Calculated properties

## RhZr7Sn15WO48 (P1, No. 1)
r2SCAN results
magnetic moment: 0.04 μB/atom

## Ta2WPd (P4/nmm, No. 129)
r2SCAN results
shear modulus: 66 GPa
Young's modulus: 181 GPa

## Hf28N29 (R-3m, No. 166)
r2SCAN+rVV10 results
volume: 11.7 Å³/atom

## Rb2GeBr4(101) surface (P2_1/m, No. 11)
r2SCAN results
surface energy: 0.09 J/m2

## Sr2Ca3V3O13 (P-1, No. 2)
r2SCAN+U results
magnetic moment: 0.00 μB/atom

## CoSi2O6 (C2, No. 5)
r2SCAN+U results
formation energy: -2.22 eV/atom

## Hf2TiO6 (P2_1/c, No. 14)
derived from HSE06, and from the study of self-trapping (r2SCAN, with the carrier's self-interaction removed), with any spin-orbit correction results
theoretical band gap, with any spin-orbit shift, less the depth of the self-trapped electron's level: 3.08 eV

## Lu3TaO7 (C222_1, No. 20)
HSE06 results
theoretical least direct gap: 5.20 eV
theoretical band gap with spin-orbit coupling: 5.00 eV

## Rb2PaTaO6 (Fm-3m, No. 225)
r2SCAN results
bulk modulus: 170 GPa

## Ca3GeSe3S (R3m)
G0W0 with spin-orbit coupling results
theoretical band gap: 1.69 eV

## Hg23Se3 (P3m1, No. 156)
r2SCAN+rVV10 results
magnetic moment: 0.00 μB/atom

## Ni16CuGa15 (Fm-3m, No. 225)
r2SCAN results
density: 8.97 g/cm³
energy above competing phases: 34 meV/atom
cohesive energy: 4.13 eV/atom
states at Fermi level: 0.43 per eV per atom

## Zr7C6O2 (P-3m1, No. 164)
r2SCAN results
density: 6.11 g/cm³
cohesive energy: 7.55 eV/atom
states at Fermi level: 0.086 per eV per atom

## Rb2CaSe2 (Ibam, No. 72)
r2SCAN+rVV10 results
magnetic moment: 0.00 μB/atom

## Sc3O4F (Cmc2_1, No. 36)
derived from the study of a defect (r2SCAN, against HSE06's band edges), and from the study of self-trapping (r2SCAN, with the carrier's self-interaction removed) results
cost of replacing a hole by a proton: -1.79 eV

## K4CaSi2S6 (C2, No. 5)
r2SCAN results
hole self-trapping energy: 0.53 eV
depth of the self-trapped hole's level: 1.31 eV

## Li2GdScNb20O32 (P1, No. 1)
r2SCAN results
formation energy: -2.56 eV/atom

## Sc4Ag2GaAl (P4/mmm), (112) surface
r2SCAN results
work function: 3.91 eV

## Sr2InRuO6 (R-3, No. 148)
r2SCAN results
free energy of adsorbed OH: 0.50 eV
overpotential of oxygen evolution: 0.63 V
free energy of the step from OH to O: 1.47 eV
distance from 1.6 eV of the free energy of the step from OH to O: 0.13 eV

## Sr4Ni3O10 (Pbca, No. 61)
HSE06 results
theoretical least direct gap: 2.25 eV

## Zn2SnGe2O8 (C2/c)
r2SCAN results
volume: 11.1 Å³/atom

## VCo2 (P4_2/mnm, No. 136)
r2SCAN results
density: 8.20 g/cm³
energy above competing phases: 76 meV/atom
cohesive energy: 4.74 eV/atom
states at Fermi level: 0.87 per eV per atom

## CsRbAg2PdTe3 (P2_1/m, No. 11)
r2SCAN results
bulk modulus: 22 GPa

## Mo7C6 (Imm2)
PBEsol results
density: 8.94 g/cm³
energy above competing phases: 136 meV/atom
states at Fermi level: 0.41 per eV per atom

## Li4WO5 (P-1)
r2SCAN results
magnetic moment: 0.00 μB/atom

## NaSc2Ti6Mo2N11 (R-3m, No. 166)
r2SCAN results
shear modulus: 134 GPa
Young's modulus: 338 GPa

## LiBaLaMoO6 (R3), (0001) surface
r2SCAN results
remark: may be polar
surface energy: 0.75 J/m2

## K3Rh9In3Sn8 (P-6m2, No. 187)
r2SCAN+rVV10 results
magnetic moment: 0.00 μB/atom

## HfRuIrIn (F-43m, No. 216)
r2SCAN results
bulk modulus: 215 GPa

## Y3Hf4N8 (C2/m, No. 12)
r2SCAN results
volume: 13.6 Å³/atom

## YZrRe3Os (P-6m2, No. 187)
r2SCAN results
volume: 17.8 Å³/atom

## InAlCl4 (P2_12_12_1, No. 19)
a fit to the RPA's screening (on r2SCAN's bands) results
inverse range of the screening: 1.18 Å⁻¹